DFT results

r2SCAN meta-GGA predicts that Ga4Pt3 [C2/m, monoclinic] has an elastic constant (C46) of 0.2 GPa. r2SCAN meta-GGA predicts that Cu2GaSc3 [P4/mmm, tetragonal] has an interband ε2 (3 eV) of 10 and an interband ε2 (5 eV) of 9.5. r2SCAN meta-GGA predicts that Al8LaNi4 [I4/mmm, tetragonal] has a states at the Fermi level per eV per atom of its element (La 5d) of 0.55, a states at the Fermi level per eV per atom of its element (La 4f) of 0.076, a states at the Fermi level per eV per atom of its element (Ni 3d) of 0.50 and a states at the Fermi level per eV per atom of its element (Al 3p) of 0.20. r2SCAN meta-GGA predicts that La2FeCo3Si4 [P-4m2] has a states at the Fermi level per eV per atom of its element (La 5d) of 0.64, a states at the Fermi level per eV per atom of its element (La 4f) of 0.060, a states at the Fermi level per eV per atom of its element (Fe 3d) of 0.89, a states at the Fermi level per eV per atom of its element (Co 3d) of 0.59 and a states at the Fermi level per eV per atom of its element (Si 3p) of 0.24. r²SCAN+rVV10 gives GeI2Lu2 [R-3m, rhombohedral] a calculated band gap of 0.3 eV. r2SCAN meta-GGA gives Au2(Se2O5)(SeO3)2 [C2/c] an electron density of states mass of 2.2 m_e, an effective density of conduction states at 300 K of 8e+19 per cm³, a distance to the next conduction band of 0.00 eV, a hole mass of 6.1 m_e, a hole density of states mass of 7.6 m_e and an effective density of valence states at 300 K of 5.2e+20 per cm³. r2SCAN meta-GGA gives BaK2O4Ru [I-4m2, tetragonal] an electron density of states mass of 0.87 m_e, an effective density of conduction states at 300 K of 2e+19 per cm³, a distance to the next conduction band of its spin of 4.26 eV, a distance to the conduction bottom of the other spin of 0.70 eV, a hole mass of 7.1 m_e and a hole density of states mass of 8.3 m_e. r2SCAN meta-GGA gives Ag4CaLa3 [P4/mmm, tetragonal] a wavelength (dip in reflectance) of 620 nm and a reflectance (dip in reflectance) of 50 %.